Computed values

We ran r2SCAN meta-GGA on YPdScSe3 (Cmcm) and found that its occupied Se 4p band centre relative to the VBM is -3.85 eV.
We ran r2SCAN meta-GGA on copper(II) telluride (C2/m, No. 12) and found that its number of 3d electrons per copper atom in filled states is 9.7, its centroid of the occupied Cu 3d PDOS (EF = 0) is -2.85 eV, its number of 5s electrons per tellurium atom in filled states is 1.9, its centroid of the occupied Te 5s PDOS (EF = 0) is -11.50 eV, its number of 5p electrons per tellurium atom in filled states is 4.4 and its centroid of the occupied Te 5p PDOS (EF = 0) is -3.17 eV.
When MgPd₂Sn (P4/mmm, No. 123) is calculated with r2SCAN meta-GGA, the formation energy is -0.63 eV atom⁻¹.
We ran r2SCAN+rVV10 on Y6Ge2SiSe3 (C2/m) and found that its reflectivity (450 nm) is 33 %, its reflectivity (550 nm) is 33 %, its reflectivity (633 nm) is 38 % and its reflectivity (650 nm) is 38 %.
When Mg₃RhAg₂ (P4/mmm, No. 123) is calculated with r2SCAN meta-GGA, the mean interband ε″ (800–2500 nm) is 40.
When Pb₂Np₃S₈ (C2/m, No. 12) is calculated with r2SCAN+rVV10, the minimum Np–S interatomic distance is 2.63 angstrom and the minimum Pb–S interatomic distance is 2.94 angstrom.
When SrBiGaS₄ (P2₁/m, No. 11) is calculated with r2SCAN+rVV10, the band gap pressure coefficient is 0.8 meV/GPa, the calculated ∂Eg/∂(ln V) is -0.03 eV, the calculated volume deformation potential of the minimum direct band gap is 1.30 eV and the bulk modulus −V(∂P/∂V) is 33.5 GPa.
We ran r2SCAN meta-GGA on Y₂Co₃Al₉ (Cmcm, No. 63) and found that its interband part of Im ε(ω) at a photon energy of 0.5 eV is 37, its interband part of Im ε(ω) at a photon energy of 0.75 eV is 17, its interband part of Im ε(ω) at a photon energy of 1 eV is 10, its interband part of Im ε(ω) at a photon energy of 1.25 eV is 15, its interband part of Im ε(ω) at a photon energy of 1.5 eV is 19 and its interband part of Im ε(ω) at a photon energy of 2 eV is 24.